Formula & Space group & System & Functional & Remark & ¹⁷O NQCC [MHz] & Integrated spin magnetization in the atom's Voronoi volume [electrons] \\
\hline
m-hafnium oxide & - & $\mathrm{Ni_{Hf}}$ center, charge +1, spin 1/2, about C1 symmetry, nucleus: O with 1 Ni at 1.87 Å and 3 Hf at 2.18 to 2.31 Å, 3.82 Å from the atom with the most spin & r²SCAN on HSE06 geometries & a lower, rearranged state exists; the ground state is unsure & -7.22 & -0.014 \\
alpha-Al2O3 & R-3c & Ge on Al's site next to a vacancy of Al, charge +1, spin 3/2, about C3 symmetry, nucleus: O with 3 Al at 1.87 to 1.94 Å, with the most spin, mean of 3 alike & r²SCAN on HSE06 geometries & a state with opposed spins is lower; the ground state is unsure & -11.9 & 0.725 \\